DFT results

Ti3MoCu2 in P4/mmm | r²SCAN | volume 14.8 Å³/atom
stannite CuZn2GaS4 | TPSS | theoretical widest gap near the Fermi level 1.452 eV | theoretical gap between filled and empty levels 1.452 eV
NpP in Fm-3m, Nb substituting for Np, 1 in 16 | LDA | density of states within about 0.4 eV of the Fermi level 2.874 states/eV per atom | spin polarisation near the Fermi level 79.35 % | net spin moment of the cell 51.38 μB | largest spin moment on one atom 3.024 μB
LaAuAgGe2 in I-4m2, Ni substituting for Au, 20% Ni | r2SCAN+rVV10 | density of states within about 0.4 eV of the Fermi level 0.296 states/eV per atom
TaW2MoS8 in Cm, P substituting for S (site 1 of 8), 1 in 32 | HSE06+D3(BJ) (remark: doubtful: it includes the strain energy of another functional's geometry) | substitution energy 2.15 eV
La6CSb2, (111) film, about 12 Å thick (on the ordered crystal's own axes), with Y for the outermost La | HSE12s | theoretical band gap 0.00 eV
ScCr2Te4 in C2/m, (110) surface, 11.3 Å film | GGA-PBEsol | work function 4.64 eV
Pb2MgN6Ge6O6 in R-3 | HSE | density 4.828 g/cm³ | mean distance to the nearest neighbour 1.826 Å | lattice constant a 8.580 Å | lattice constant c 17.07 Å | mean distance from Pb to its 6 nearest neighbours 2.736 Å
La4Ni3Sb8 in Fmm2, V_Sb[0] (site 2 of 3), 30 atoms per supercell, pure elements as reference | r2SCAN+rVV10 | defect formation energy 1.30 eV
Hf2Se (dihafnium selenide), film, in (0001) orientation,, ~12 Å thick, outermost Hf replaced by Sn | HSE | theoretical band gap 0.00 eV
SrMg2In6 in Immm, V_In[0] (5-fold site), 36 atoms per supercell, pure elements as reference | r²SCAN (remark: doubtful: a label or description may not fit the structure that was computed) | defect formation energy 0.83 eV
Cu2ICl in P-4m2 | LDA (remark: doubtful: the cell and its end members may not have kept one structure) | energy of mixing from CuI and CuCl in the F-43m structure 28.80 meV/atom